Si5C3Ge2 [P3m1, No. 156]
functional: DFT-PBE
density of states within about 0.4 eV of the Fermi energy: 0.223 states/eV per atom

MgZn5O6 [R3], Cu substituting for Zn (site 3 of 3), 1 in 10
functional: DFT-PBE
computed widest band gap in the vicinity of the Fermi level: 0.453 eV
computed E_LUMO − E_HOMO: 0.000 eV

Ir7Pt [P-1], Au substituting for Pt, 1 in 4
functional: DFT-PBE
unit cell dimension a: 2.753 Å
b-axis lattice constant: 4.757 Å
c lattice constant: 9.116 Å
doped-site bond distance d_avg, averaged over the 12 nearest neighbours: 2.785 Å
change in average atomic volume: 0.427 %

Zn3HgCd4Te8 [C2]
functional: PBEsol+D3(BJ)
remark: doubtful: it includes the strain energy of another functional's geometry
mixing enthalpy with respect to I-42d ZnCdTe2 and I-42d HgCdTe2: 2.550 meV atom⁻¹

InBiSe3, Ga_{In} center in a sheet, -0.8% in-plane biaxial strain, 1 in 7 substituted
functional: DFT (LDA)
remark: doubtful
electron affinity: 5.12 eV

ordered Mg0.8Zn0.2O [R-3m, No. 166], V_{Mg}⁰ center (site 1 of 2), 40 atoms/cell
functional: DFT (LDA)
net spin magnetization integrated over the cell: 1.999 μB
highest spin magnetic moment among all atomic sites: 0.277 μB

ThCr2Si2-type Pd2BaAs2 [I4/mmm, No. 139], Co_{Pd} center, on 1 of 10 sublattice sites
functional: DFT-PBEsol
substitutional energy: 0.79 eV

ordered AlP0.25As0.75 [Pmm2, No. 25]
functional: DFT-PBE
density: 3.306 g/cm^3
mean nearest-neighbor separation: 2.436 Å
unit cell dimension a: 4.014 Å
b-axis lattice constant: 8.031 Å
c lattice constant: 5.666 Å
average nearest-neighbor distance around Al (CN = 4): 2.457 Å

SnBiSbTe4 [R3m], sheet, 2 layers
functional: DFT-HSE06
remark: doubtful
electron affinity: 4.34 eV

Zn3Cd2S4Te [R3m, No. 160], (11-20) face, slab thickness = 4.1 Å
functional: DFT-PBE
electron affinity: 3.46 eV

ordered In0.5Ga0.5S [R3m, No. 160], isolated sheet, 4-layer
functional: PBE+D3(BJ)
energy of cleavage: 0.32 J/m2

Cu2ScY [P4/mmm, No. 123]
functional: PET-OMAD-S (machine-learned potential)
modulus of rigidity (Hill average): 36.57 GPa
Hill-averaged Young's modulus: 95.37 GPa
mixing enthalpy with respect to Pm-3m YCu and Pm-3m ScCu: 28.35 meV atom⁻¹
νH: 0.304
aggregate compressional wave velocity VP: 4.684 km/s
transverse sound velocity vt of the polycrystalline aggregate: 2.487 km/s

Hg2Cd3S4Se [R3m, No. 160]
functional: Stillinger-Weber (force field)
remark: without LO-TO splitting
ω_max(Γ): 372 cm^-1

MoWGeSi3 [P4mm, No. 99], Re_{Mo} center, on 1 of 4 sublattice sites
functional: DFT-r2SCAN
density of states within about 0.4 eV of the Fermi energy: 0.140 states/eV per atom

ZFO [I41/amd, No. 141], Ni_{Fe} center, on 1 of 8 sublattice sites
functional: PBEsol+U
remark: doubtful: the moment doesn't fit the electron count, so bands are partly filled on this k-mesh
computed widest band gap in the vicinity of the Fermi level: 1.035 eV
computed E_LUMO − E_HOMO: 0.000 eV
measured: undoped ZnFe2O4 (Fd-3m): optical gap = 1.92 eV

CdMnTe2 [Pmn21]
functional: DFT-PBE
remark: not the ground state
unit cell dimension a: 4.585 Å
b-axis lattice constant: 7.867 Å
c lattice constant: 7.487 Å
density: 5.196 g/cm^3
mean nearest-neighbor separation: 2.762 Å
minimum interatomic distance: 2.722 Å

ordered PdGe0.25Si0.75 [Pm, No. 6]
functional: DFT-PBE
density: 7.836 g/cm^3
mean nearest-neighbor separation: 2.466 Å
unit cell dimension a: 5.667 Å
b-axis lattice constant: 3.506 Å
c lattice constant: 6.214 Å
∠(a, c) of the conventional cell: 90.03 deg

α-CsCl [Pm-3m], Ba substituting for Cs, 25% Ba
functional: DFT-r2SCAN
net spin magnetization integrated over the cell: 0.909 μB
highest spin magnetic moment among all atomic sites: 0.320 μB

ordered Hf0.5Zr0.5O2 [I41/a, No. 88]
functional: DFT-r2SCAN
ω_max(Γ) of the simulation cell: 712.2 cm^-1
mixing enthalpy with respect to P42/nmc ZrO2 and P42/nmc HfO2: 0.419 meV atom⁻¹

tungsten trisulphide [P4/ncc, No. 130], isolated sheet, 3-layer
functional: SCAN
E_vac − E_VBM: 6.05 eV

TaVMo8Ge3Si3 [C2]
functional: PET-OMat-S (machine-learned potential)
formation enthalpy: -0.29 eV atom⁻¹

Rh5Ru [C2/m, No. 12], (100) face, slab thickness = 22.7 Å
functional: DFT-PBEsol
WF: 5.08 eV

Ag3Cu5O4 [Cm], neutral O vacancy (next to 4 Cu), 24-atom cell, from the pure elements
functional: DFT-r2SCAN
remark: doubtful: it includes the strain energy of another functional's geometry
formation energy E_f: 2.65 eV

CuI [P3m1], sheet, 2 layers
functional: PBE+D3(BJ)
electron affinity: 2.81 eV
measured: CuI (F-43m): electron affinity = 3 eV

Os2CsO6 [I41/amd, No. 141], N_{O} center, on 1 of 24 sublattice sites
functional: DFT-PBEsol
substitutional energy: 2.19 eV

Rb4B4Se9S3 [P1]
functional: DFT (LDA)
volume per atom: 24.2 Å^3/atom

RhLaSi3 [I4mm, No. 107], (100) face, slab thickness = 4.2 Å
functional: DFT-PBE
WF: 4.07 eV

V2NbTaO10 [Pm, No. 6], N_{O} center (site 10 of 10), doped with 5% nitrogen
functional: DFT-PBEsol
net spin magnetization integrated over the cell: 1 μB
highest spin magnetic moment among all atomic sites: 0.366 μB

GaAlIn3As5 [Cm, No. 8], (010) face, slab thickness = 4.2 Å
functional: r2SCAN+D3(BJ)-ATM
remark: doubtful: it includes the strain energy of another functional's geometry
γ_surf: 0.62 J/m2

Sn6NiCo2Fe3 [Cmmm, No. 65]
functional: MACE-MPA-0 (machine-learned potential)
volume per atom: 17.5 Å^3/atom

NiCo2Si6 [P-3m1, No. 164], (10-10) face, slab thickness = 13.2 Å
functional: MACE-MPA-0 (machine-learned potential)
γ_surf: 1.64 J/m2

GeSb2S2Te2 [R3m, No. 160], isolated sheet, number of layers: 1
functional: r2SCAN+rVV10
remark: doubtful
electron affinity: 3.81 eV